First-principles data

AgRhSnS4 (Imma) / r²SCAN / RMS atomic displacement (Ag, a axis, 298 K): 0.121 angstrom / r.m.s. amplitude of vibration of silver parallel to the b axis at 298 K: 0.114 angstrom / r.m.s. amplitude of thermal vibration of Ag along the c-axis at T = 298 K: 0.118 angstrom / RMS atomic displacement (Rh, a axis, 298 K): 0.067 angstrom / r.m.s. amplitude of vibration of rhodium parallel to the b axis at 298 K: 0.071 angstrom / r.m.s. amplitude of thermal vibration of Rh along the c-axis at T = 298 K: 0.068 angstrom